Computed values

Q: What does r2SCAN+D3(BJ) give for the (0001) surface plane of rhombohedral elemental antimony (R-3m) (18.4 Å thin film)?
A: The surface formation energy is 0.3 J/m2.